Formula, Space group, System, Theory, Remark, D(E) averaged from about 0.2 eV below to about 0.2 eV above EF [states/eV per atom]
HfZr, "P-6m2, hexagonal", "(11-20) slab, 8.0 Å thin film", PBE, doubtful, 0.940
elemental gallium, "Cmce, orthorhombic", "(0 1 0) slab, 11.5 Å thin film", LDA, -, 0.558